First-principles data

a free-standing ZrO2 slab (parent phase: monoclinic P21/c, orientation: (111), cation layers: 5) (εxx = εyy = -3%, clean slab) was studied in r²SCAN+rVV10 (remark: not checked against measurements), where its σxx of the identically strained bulk (x ∥ 7.11 Å in-plane lattice vector, tensile > 0) equals -12.56 GPa, its in-plane normal stress of the equally strained bulk transverse to the 7.11 Å lattice vector (positive in tension) equals -7.62 GPa, its σ12 magnitude for bulk material strained to match the film (axis 1 along the 7.11 Å cell edge, axis 2 in-plane) equals 2.37 GPa, its surface stress component parallel to the 7.11 Å lattice vector (positive = tensile) equals 4.64 N/m, its surface stress in the in-plane direction orthogonal to the 7.11 Å edge of the surface cell (positive values tensile) equals 0.86 N/m and its abs. shear surface stress (along the 7.11 Å cell axis) equals 1.94 N/m.